{"compound": "F6HgMgNa2", "space_group": "R3", "system": "R3 ordering, 46% unlike pairs", "method": "r2SCAN meta-GGA", "formation energy from the elements [eV/atom]": -2.8}
{"compound": "WMoSSe2Te", "space_group": "P3m1", "system": "+2% biaxial strain in the (0001) plane, other dimensions held", "method": "r2SCAN+D3(BJ)", "mean nearest-neighbour distance [angstrom]": 2.564, "shortest bond length from Se to its first coordination sphere [angstrom]": 2.546, "maximum first-shell bond length around selenium [angstrom]": 2.550}